DFT results

Nb4Co3Ni3Al2 (Pm, monoclinic) was studied in PBEsol (remark: doubtful: the cell and its end members may not have kept one structure), where its energy of mixing from Nb2Co3Al and Nb2Ni3Al in the P63/mmc structure equals -7.304 meV/atom.